First-principles data

DFT (r2SCAN) run on cubic NiPt2Se4 (Fd-3m) finished: ε″ (interband, 3 eV) = 10, ε″ (interband, 5 eV) = 7.6
DFT (r2SCAN) run on cubic ZnAl3 (Pm-3m) finished: ε″ (interband, 0.5 eV) = 77, ε″ (interband, 0.75 eV) = 65, ε″ (interband, 1 eV) = 24, ε″ (interband, 1.25 eV) = 14, ε″ (interband, 1.5 eV) = 13, ε″ (interband, 2 eV) = 38
DFT (r2SCAN) run on tetragonal Sm2Pt6P3 (I4_1/amd) finished: ε″ (interband, 3 eV) = 13, ε″ (interband, 5 eV) = 9.0
DFT (r2SCAN) run on orthorhombic ZrRuP (zirconium ruthenium phosphide) (Pnma) finished: ε″ (interband, 3 eV) = 16, ε″ (interband, 5 eV) = 12
r²SCAN+rVV10 run on monoclinic Ca2YHfSb4 (P2/m) finished: ε″ (interband, 0.5 eV) = 16, ε″ (interband, 0.75 eV) = 16, ε″ (interband, 1 eV) = 14, ε″ (interband, 1.25 eV) = 16, ε″ (interband, 1.5 eV) = 13, ε″ (interband, 2 eV) = 10
DFT (r2SCAN) run on tetragonal ScMg2ZrAg2Au2 (P-4m2) finished: ε″ (interband, 3 eV) = 7.9, ε″ (interband, 5 eV) = 8.0
DFT (r2SCAN) run on tetragonal LaIr2GaSi (I4mm) finished: ε″ (interband, 3 eV) = 13, ε″ (interband, 5 eV) = 9.3
DFT (r2SCAN) run on rhombohedral Au2InAl (R-3m) finished: ε″ (interband, 3 eV) = 7.3, ε″ (interband, 5 eV) = 4.7
DFT (r2SCAN) run on SmCo3B2 (P6/mmm) finished: ε″ (interband, 3 eV) = 13, ε″ (interband, 5 eV) = 11
DFT (r2SCAN) run on hexagonal Rh5B4 (P6_3/mmc) finished: ε″ (interband, 0.5 eV) = 26, ε″ (interband, 0.75 eV) = 15, ε″ (interband, 1 eV) = 19, ε″ (interband, 1.25 eV) = 24, ε″ (interband, 1.5 eV) = 24, ε″ (interband, 2 eV) = 15
DFT (r2SCAN) run on orthorhombic Ti2VB2 (Immm) finished: ε″ (interband, 3 eV) = 17, ε″ (interband, 5 eV) = 12
r²SCAN+rVV10 run on hexagonal LaY3Se4 (P6_3/mmc) finished: ε″ (interband, 3 eV) = 1.6, ε″ (interband, 5 eV) = 6.2
DFT (r2SCAN) run on TiNbGa2 (Amm2) finished: ε″ (interband, 3 eV) = 14, ε″ (interband, 5 eV) = 8.6
DFT (r2SCAN) run on hexagonal TiPd3 (P6_3/mmc) finished: ε″ (interband, 0.5 eV) = 14, ε″ (interband, 0.75 eV) = 17, ε″ (interband, 1 eV) = 40, ε″ (interband, 1.25 eV) = 35, ε″ (interband, 1.5 eV) = 47, ε″ (interband, 2 eV) = 38
DFT (r2SCAN) run on InGa14Al (Amm2) finished: ε″ (interband, 0.5 eV) = 160, ε″ (interband, 0.75 eV) = 68, ε″ (interband, 1 eV) = 67, ε″ (interband, 1.25 eV) = 61, ε″ (interband, 1.5 eV) = 45, ε″ (interband, 2 eV) = 16
DFT (r2SCAN) run on orthorhombic CaYIr2Al (Imm2) finished: ε″ (interband, 3 eV) = 12, ε″ (interband, 5 eV) = 5.7
DFT (r2SCAN) run on triclinic Au5In2Ge (P1) finished: ε″ (interband, 3 eV) = 8.9, ε″ (interband, 5 eV) = 4.6
DFT (r2SCAN) run on W2Mo (I4/mmm) finished: ε″ (interband, 3 eV) = 25, ε″ (interband, 5 eV) = 25
DFT (r2SCAN) run on CaRuIn4 (Cmcm) finished: ε″ (interband, 0.5 eV) = 101, ε″ (interband, 0.75 eV) = 58, ε″ (interband, 1 eV) = 42, ε″ (interband, 1.25 eV) = 29, ε″ (interband, 1.5 eV) = 22, ε″ (interband, 2 eV) = 18
DFT (r2SCAN) run on tetragonal Ti4Rh5Al (P4/mmm) finished: ε″ (interband, 3 eV) = 19, ε″ (interband, 5 eV) = 11
DFT (r2SCAN) run on cubic LiRhPdIn (F-43m) finished: ε″ (interband, 3 eV) = 10, ε″ (interband, 5 eV) = 4.2
DFT (r2SCAN) run on tetragonal La2PdZn3Ge4 (P-4m2) finished: ε″ (interband, 0.5 eV) = 50, ε″ (interband, 0.75 eV) = 36, ε″ (interband, 1 eV) = 32, ε″ (interband, 1.25 eV) = 35, ε″ (interband, 1.5 eV) = 31, ε″ (interband, 2 eV) = 24
DFT (r2SCAN) run on trigonal Sc3ZrC2S2 (P3m1) finished: ε″ (interband, 3 eV) = 9.3, ε″ (interband, 5 eV) = 8.2
DFT (r2SCAN) run on orthorhombic Ti2AgAu (Pmma) finished: ε″ (interband, 0.5 eV) = 14, ε″ (interband, 0.75 eV) = 23, ε″ (interband, 1 eV) = 39, ε″ (interband, 1.25 eV) = 29, ε″ (interband, 1.5 eV) = 30, ε″ (interband, 2 eV) = 28